Computed values

According to r2SCAN-D4//rev-vdW-DF2, solid Mo2(C8H18N2)3 (C8H18N2 has SMILES CC(C)[N-]CC[N-]C(C)C) (crystalline molecular solid, C2/c symmetry, primitive-cell Z = 2) (remark: the same calculation in rev-vdW-DF2 missed its lab check on differences between like compounds) has a magnitude of the static lattice energy (vibrations neglected) of 129.9 kJ mol⁻¹, a sublimation enthalpy at 298 K from the static energy with a −2RT correction of 124.9 kJ mol⁻¹ and a van der Waals (D4) contribution to the static-lattice sublimation energy of 96.8 kJ mol⁻¹.
At the r2SCAN-D4//rev-vdW-DF2 level, solid Zr(C14H20NSi2)(NMe2) (C14H20NSi2 has SMILES C[Si](C)([N-][Si](C)(C)[c-]1cccc1)[c-]1cccc1) (crystalline molecular solid, P21/c symmetry, primitive-cell Z = 4) (remark: the same calculation in rev-vdW-DF2 missed its lab check on differences between like compounds) shows a magnitude of the static lattice energy (vibrations neglected) of 105.6 kJ mol⁻¹, a sublimation enthalpy at 298 K from the static energy with a −2RT correction of 100.7 kJ mol⁻¹ and a van der Waals (D4) contribution to the static-lattice sublimation energy of 72.2 kJ mol⁻¹.